Computed values

Cu3AsS3Se (Ama2) by r2SCAN-L (remark: doubtful: it includes the strain energy of another functional's geometry) → formation energy -0.2 eV/atom